Calculated properties

At the HSE06 level, an As atom (bonded to 1 Ga at 2.42 Å, 2 Al at 2.45 to 2.63 Å and 1 In at 2.63 Å; 3.7 Å from the defect's centre; 1.0 Å into the In0.5Ga0.5As from the interface) at a regular As-As bond with added F (charge -1; 0.2 Å into the In0.5Ga0.5As from the interface) in a stack of Al2O3/In0.5Ga0.5As(001) stack (As-terminated substrate) (remark: one small model of the interface; the alloy is an ordered stand-in; the passivant doesn't stay bonded at the defect) shows an intrinsic-atomic-orbital (IAO) charge of As (ground state) of -0.31 e. At the HSE06 level, an As atom (bonded to 1 Al at 2.38 Å, 1 As at 2.48 Å and 2 Ga at 2.48 to 2.53 Å; 2.5 Å from the defect's centre; 1.4 Å into the GaAs from the interface) at an As dangling bond (backed by two Ga and one As) (charge -1; 1.2 Å into the GaAs from the interface) in a stack of Al2O3/GaAs(001) stack (As-terminated substrate) (remark: one small model of the interface) shows an intrinsic-atomic-orbital (IAO) charge of As (ground state) of -0.14 e.